Simulation summary

With PBEsol ΔSCF on r2SCAN geometries, we obtain for Cl on O's site next to a vacancy of Zr in monoclinic ZrO2 [P21/c] (charge -1, on the O site with 3 Zr at 2.05 to 2.16 Å, atom: Cl with 1 O at 1.67 Å and 2 Zr at 2.94 to 3.25 Å, part of the defect) (remark: such values missed their lab check, which had only other elements) a Cl 2p binding energy minus that of chlorine substituting for oxygen in charge state +1 of 0.67 eV.